According to the Bethe-Salpeter equation (on r²SCAN's bands), Mg16TcAs7N24 (Pm) has a Bethe-Salpeter binding energy Eb of the first singlet exciton of 1.490 eV and a singlet–triplet energy gap ΔEST of 550.7 meV. According to DFT (r2SCAN), the (201) face of Cu2Au5 (C2/c) has a surface energy per unit area of 1.0 J m⁻². According to DFT (r2SCAN), Ca15Ru(O2)16 (I4/mmm) has an E_form of -1.9 eV per atom. At the G0W0 from r²SCAN (with r²SCAN's spin-orbit coupling added) level, Ag2HgSnTeS3 (Cm) shows a minimum vertical band gap from one-shot GW with spin-orbit coupling of 0.55 eV and a calculated G0W0+SOC direct–fundamental gap difference of 0.00 eV.